Fe3C (Pnma): calculated and measured properties

Band gap: calculated: LDA 0.00 eV; PW91 0.00 eV; MVS 0.00 eV; PBE 0.00 eV; revPBE 0.00 eV | measured: 0 eV (a metal, no gap)
Net moment: calculated: PBEsol 1.237 μB/atom; MVS 1.667 μB/atom; PW91 1.246 μB/atom; WC 1.225 μB/atom; r2SCAN 1.593 μB/atom; PBE 1.136 μB/atom; revPBE 1.377 μB/atom; LDA 1.348 μB/atom | measured: 1.2 μB (saturation moment per atom, cementite, 291 K, average per Fe atom at 18 C)
Density: calculated: LDA 8.632 g/cm³; PBEsol 8.251 g/cm³ | measured: 7.69 g/cm³ (X-ray); 7.82 g/cm³ (cementite, given as specific gravity); 7.73 g/cm³ (orthorhombic)